Calculated properties

formula  symmetry  method  net magnetic moment [μB per atom]
Ta3Ir4Co  P4/mmm  DFT-r2SCAN  0.36
FeMoS<sub>4</sub>Cl  P4/nmm  rVV10  0.00